Computed values

1. ullmannite-type PdSbSe, r2SCAN structure: HSE06 hybrid DFT ballistic conductance per unit area across the (001) plane 0.281 ×10¹⁵ S/m², ballistic conductance per unit area across the (110) plane 0.265 ×10¹⁵ S/m², ballistic conductance per unit area across the (111) plane 0.265 ×10¹⁵ S/m²
2. Na2CdSn (P63/mmc), r2SCAN structure: LAK (remark: its Fermi surface is small, so slight doping could change this greatly) ballistic conductance per unit area across the (0001) plane 0.00897 ×10¹⁵ S/m², ballistic conductance per unit area across the (10-10) plane 0.0251 ×10¹⁵ S/m², ballistic conductance per unit area across the (11-20) plane 0.0251 ×10¹⁵ S/m², ballistic conductance per unit area across the (10-11) plane 0.0236 ×10¹⁵ S/m²
3. Ni$_{5}$LaP$_{3}$ (Cmcm, no. 63), r2SCAN structure, axes a < c < b: r2SCAN+SOC ballistic conductance per unit area across the (001) plane 0.339 ×10¹⁵ S/m², ballistic conductance per unit area across the (100) plane 0.459 ×10¹⁵ S/m², ballistic conductance per unit area across the (010) plane 0.359 ×10¹⁵ S/m², ballistic conductance per unit area across the (110) plane 0.455 ×10¹⁵ S/m², ballistic conductance per unit area across the (101) plane 0.457 ×10¹⁵ S/m², ballistic conductance per unit area across the (011) plane 0.371 ×10¹⁵ S/m²
4. Ni$_{2}$SrGe (P6$_{3}$/mmc, no. 194), r2SCAN structure: LAK ballistic conductance per unit area across the (0001) plane 0.191 ×10¹⁵ S/m², ballistic conductance per unit area across the (10-10) plane 0.864 ×10¹⁵ S/m², ballistic conductance per unit area across the (11-20) plane 0.856 ×10¹⁵ S/m², ballistic conductance per unit area across the (10-11) plane 0.820 ×10¹⁵ S/m²
5. CoYSi$_{2}$ (Cmcm, no. 63), r2SCAN structure, axes c < a < b: HSE06 hybrid DFT ballistic conductance per unit area across the (111) plane 0.680 ×10¹⁵ S/m²
6. TaNi3 (Pmmn), r2SCAN structure, axes a < c < b: r2SCAN+SOC ballistic conductance per unit area across the (001) plane 0.318 ×10¹⁵ S/m², ballistic conductance per unit area across the (100) plane 0.559 ×10¹⁵ S/m², ballistic conductance per unit area across the (010) plane 0.659 ×10¹⁵ S/m², ballistic conductance per unit area across the (110) plane 0.570 ×10¹⁵ S/m², ballistic conductance per unit area across the (101) plane 0.497 ×10¹⁵ S/m², ballistic conductance per unit area across the (011) plane 0.515 ×10¹⁵ S/m²
7. SnCu$_{2}$Li (P6$_{3}$/mmc, no. 194), r2SCAN structure: LAK ballistic conductance per unit area across the (0001) plane 0.605 ×10¹⁵ S/m², ballistic conductance per unit area across the (10-10) plane 0.536 ×10¹⁵ S/m², ballistic conductance per unit area across the (11-20) plane 0.535 ×10¹⁵ S/m², ballistic conductance per unit area across the (10-11) plane 0.556 ×10¹⁵ S/m²
8. Ni$_{4}$Nb$_{5}$P$_{4}$ (I4/m, no. 87), r2SCAN structure: r2SCAN meta-GGA ballistic conductance per unit area across the (001) plane 0.351 ×10¹⁵ S/m², ballistic conductance per unit area across the (100) plane 0.307 ×10¹⁵ S/m², ballistic conductance per unit area across the (110) plane 0.312 ×10¹⁵ S/m², ballistic conductance per unit area across the (101) plane 0.345 ×10¹⁵ S/m², ballistic conductance per unit area across the (111) plane 0.339 ×10¹⁵ S/m²
9. SnNi$_{4}$Sc (F-43m, no. 216), r2SCAN structure: DFT (PBEsol) ballistic conductance per unit area across the (001) plane 0.478 ×10¹⁵ S/m², ballistic conductance per unit area across the (110) plane 0.506 ×10¹⁵ S/m², ballistic conductance per unit area across the (111) plane 0.513 ×10¹⁵ S/m²
10. cuprostibite (Cu$_{2}$Sb), r2SCAN structure: HSE06 hybrid DFT ballistic conductance per unit area across the (001) plane 0.544 ×10¹⁵ S/m², ballistic conductance per unit area across the (100) plane 0.686 ×10¹⁵ S/m², ballistic conductance per unit area across the (110) plane 0.675 ×10¹⁵ S/m², ballistic conductance per unit area across the (101) plane 0.639 ×10¹⁵ S/m², ballistic conductance per unit area across the (111) plane 0.646 ×10¹⁵ S/m²
11. SrNi12B6 (R-3m), r2SCAN structure: r2SCAN+SOC ballistic conductance per unit area across the (0001) plane 0.517 ×10¹⁵ S/m², ballistic conductance per unit area across the (10-10) plane 0.518 ×10¹⁵ S/m², ballistic conductance per unit area across the (11-20) plane 0.508 ×10¹⁵ S/m², ballistic conductance per unit area across the (10-11) plane 0.512 ×10¹⁵ S/m²
12. NiYGe$_{3}$ (Cmmm, no. 65), r2SCAN structure, axes a < c < b: r2SCAN meta-GGA ballistic conductance per unit area across the (111) plane 0.398 ×10¹⁵ S/m²
13. Ir$_{2}$Si (Pnma, no. 62), r2SCAN structure, axes b < a < c: HSE06 hybrid DFT ballistic conductance per unit area across the (001) plane 0.307 ×10¹⁵ S/m², ballistic conductance per unit area across the (100) plane 0.440 ×10¹⁵ S/m², ballistic conductance per unit area across the (010) plane 0.437 ×10¹⁵ S/m², ballistic conductance per unit area across the (110) plane 0.440 ×10¹⁵ S/m², ballistic conductance per unit area across the (101) plane 0.394 ×10¹⁵ S/m², ballistic conductance per unit area across the (011) plane 0.422 ×10¹⁵ S/m²
14. ordered Mg$_{0.5}$Zn$_{0.5}$Ag (Fm-3m, no. 225), r2SCAN structure: r2SCAN+SOC ballistic conductance per unit area across the (001) plane 0.846 ×10¹⁵ S/m², ballistic conductance per unit area across the (110) plane 0.832 ×10¹⁵ S/m², ballistic conductance per unit area across the (111) plane 0.870 ×10¹⁵ S/m²
15. Cu3Au-type Ir$_{3}$Zr, r2SCAN structure: r2SCAN+SOC ballistic conductance per unit area across the (001) plane 0.859 ×10¹⁵ S/m², ballistic conductance per unit area across the (110) plane 0.837 ×10¹⁵ S/m², ballistic conductance per unit area across the (111) plane 0.842 ×10¹⁵ S/m²
16. B19 CdAu: r2SCAN+SOC (remark: not checked against measurements) ballistic conductance per unit area across the (111) plane 0.785 ×10¹⁵ S/m², ⟨G/A⟩ in the ballistic limit, averaged over all plane normals 0.794 ×10¹⁵ S/m²